Ba2HoBiO6 (space group R-3) / the study of doping limits (r²SCAN, against HSE06's band edges) / p-type doping limit above the valence-band top 1.08 eV / n-type doping limit below the conduction-band bottom 0.43 eV
BaGe2 (space group Pnma) / the study of doping limits (r²SCAN, against HSE06's band edges) / p-type doping limit above the valence-band top -0.30 eV / n-type doping limit below the conduction-band bottom -0.56 eV
In2GeS2 (space group P-3m1) / the study of doping limits (r²SCAN+rVV10, against HSE06's band edges) / p-type doping limit above the valence-band top -0.30 eV / n-type doping limit below the conduction-band bottom -0.64 eV
Sc2CuKSe4 (space group Cmcm) / the study of doping limits (r²SCAN, against HSE06's band edges) / p-type doping limit above the valence-band top -0.31 eV / n-type doping limit below the conduction-band bottom 0.61 eV
chalcopyrite cadmium tin phosphide (space group I-42d) / the study of doping limits (r²SCAN, against HSE06's band edges) / p-type doping limit above the valence-band top 0.15 eV / n-type doping limit below the conduction-band bottom -0.38 eV
ZnLaPO (space group P4/nmm) / the study of doping limits (r²SCAN+rVV10, against HSE06's band edges) / p-type doping limit above the valence-band top 0.06 eV / n-type doping limit below the conduction-band bottom 0.00 eV
B3Se2S (space group C2/m) / the study of doping limits (r²SCAN+rVV10, against HSE06's band edges) / p-type doping limit above the valence-band top -1.73 eV / n-type doping limit below the conduction-band bottom 0.22 eV
PtCO3 (space group P21/m) / the study of doping limits (r²SCAN+rVV10, against HSE06's band edges) / p-type doping limit above the valence-band top -1.48 eV / n-type doping limit below the conduction-band bottom 0.86 eV
Al5AgTe2Se6 (space group P2) / the study of doping limits (r²SCAN+rVV10, against HSE06's band edges) / p-type doping limit above the valence-band top 0.84 eV / n-type doping limit below the conduction-band bottom 0.73 eV / lower doping limit 0.73 eV
AuMg2O2Cl (space group R-3m) / the study of doping limits (r²SCAN, against HSE06's band edges) / p-type doping limit above the valence-band top -0.96 eV / n-type doping limit below the conduction-band bottom 1.75 eV
In4AlAs5 (space group R3m) / the study of doping limits (r²SCAN+rVV10, against HSE06's band edges) / p-type doping limit above the valence-band top -0.55 eV / n-type doping limit below the conduction-band bottom -0.88 eV
wurtzite magnesium selenide / the study of doping limits (r²SCAN, against HSE06's band edges) / p-type doping limit above the valence-band top 0.24 eV / n-type doping limit below the conduction-band bottom -0.66 eV / higher doping limit 0.24 eV
zinc silicon phosphide (space group Pna2_1) / the study of doping limits (r²SCAN, against HSE06's band edges) / p-type doping limit above the valence-band top -0.14 eV / n-type doping limit below the conduction-band bottom 0.26 eV / higher doping limit 0.26 eV
GaMg2LiTe4 (space group I-4) / the study of doping limits (r²SCAN+rVV10, against HSE06's band edges) / p-type doping limit above the valence-band top 0.85 eV / n-type doping limit below the conduction-band bottom 0.79 eV / lower doping limit 0.79 eV
Al4Mg5Na2P8 (space group P1) / the study of doping limits (r²SCAN, against HSE06's band edges) / p-type doping limit above the valence-band top 1.84 eV / n-type doping limit below the conduction-band bottom 1.26 eV / lower doping limit 1.26 eV
Na2Ge2Se5 (space group Cmcm) / the study of doping limits (r²SCAN+rVV10, against HSE06's band edges) / p-type doping limit above the valence-band top 0.92 eV / n-type doping limit below the conduction-band bottom 0.85 eV / higher doping limit 0.92 eV
BaBiSbO6 (space group P312) / the study of doping limits (r²SCAN, against HSE06's band edges) / p-type doping limit above the valence-band top 1.14 eV / n-type doping limit below the conduction-band bottom -0.69 eV
CdS2 (space group Pnnm) / the study of doping limits (r²SCAN+rVV10, against HSE06's band edges) / p-type doping limit above the valence-band top -0.74 eV / n-type doping limit below the conduction-band bottom 0.68 eV
Ca2PI (space group R-3m) / the study of doping limits (r²SCAN, against HSE06's band edges) / p-type doping limit above the valence-band top 0.44 eV / n-type doping limit below the conduction-band bottom -0.62 eV / higher doping limit 0.44 eV
Sn2SrSe5 (space group Pbam) / the study of doping limits (r²SCAN+rVV10, against HSE06's band edges) / p-type doping limit above the valence-band top 0.58 eV
ordered Ge0.125Si0.875 (space group P6_3mc) / the study of doping limits (r²SCAN+rVV10, against HSE06's band edges) / p-type doping limit above the valence-band top -1.53 eV / n-type doping limit below the conduction-band bottom -1.20 eV
InK3Sb2 (space group P2_1/c) / the study of doping limits (r²SCAN+rVV10, against HSE06's band edges) / p-type doping limit above the valence-band top -0.08 eV / n-type doping limit below the conduction-band bottom -0.14 eV
AuLuO2 (space group R-3m) / the study of doping limits (r²SCAN, against HSE06's band edges) / p-type doping limit above the valence-band top -0.88 eV / n-type doping limit below the conduction-band bottom 1.92 eV
TaTiAgSrO6 (space group R3) / the study of doping limits (r²SCAN, against HSE06's band edges) / p-type doping limit above the valence-band top 1.76 eV / n-type doping limit below the conduction-band bottom 1.88 eV
ordered Sn0.75Ge0.25O2 (space group P2/m) / the study of doping limits (r²SCAN, against HSE06's band edges) / p-type doping limit above the valence-band top 1.11 eV / n-type doping limit below the conduction-band bottom -2.05 eV
RbZn4As3 (space group P4/mmm) / the study of doping limits (r²SCAN+rVV10, against HSE06's band edges) / p-type doping limit above the valence-band top -0.85 eV / n-type doping limit below the conduction-band bottom -0.07 eV
MgBiSbO6 (space group P4_2nm) / the study of doping limits (r²SCAN, against HSE06's band edges) / p-type doping limit above the valence-band top 0.86 eV / n-type doping limit below the conduction-band bottom -1.03 eV
Cd8GeSi3O16 (space group C222) / the study of doping limits (r²SCAN, against HSE06's band edges) / p-type doping limit above the valence-band top 0.94 eV / n-type doping limit below the conduction-band bottom -0.95 eV
barium zirconium selenide (space group Pnma) / the study of doping limits (r²SCAN+rVV10, against HSE06's band edges) / p-type doping limit above the valence-band top -0.57 eV / n-type doping limit below the conduction-band bottom -0.87 eV
TaZn2N3 (space group Cmc2_1) / the study of doping limits (r²SCAN, against HSE06's band edges) / p-type doping limit above the valence-band top 1.27 eV / n-type doping limit below the conduction-band bottom 0.30 eV / higher doping limit 1.27 eV
monoclinic bismuth(III) oxide / the study of doping limits (r²SCAN, against HSE06's band edges) / p-type doping limit above the valence-band top 0.87 eV / n-type doping limit below the conduction-band bottom 0.72 eV
ordered BeSe0.75S0.25 (space group Pmn2_1) / the study of doping limits (r²SCAN, against HSE06's band edges) / p-type doping limit above the valence-band top -0.72 eV / n-type doping limit below the conduction-band bottom 1.07 eV